interstitial O in the near-interface region of the Al2O3/As-terminated In0.5Ga0.5As(001) system (0.2 Å into the In0.5Ga0.5As from interface 1, the upper As-terminated (001) face of In0.5Ga0.5As against Al2O3, bonded to 1 Al + 1 As at charge +2, bonded to 1 Al + 1 As at charge 0) was studied in DFT-HSE06 (remark: one site in one model; one charge is only metastable; includes a wider rearrangement of the stack; this method missed its lab check; includes rebonding), where its Franck–Condon (vertical) charge transition level, +2 → +1, above the In0.5Ga0.5As valence band edge equals 0.85 eV, its reorganisation energy released in charge state +1 after vertical charge transition from +2 equals 0.93 eV and its mass-weighted displacement ΔQ between charge states +2 and +1 equals 12.7 amu^½ Å.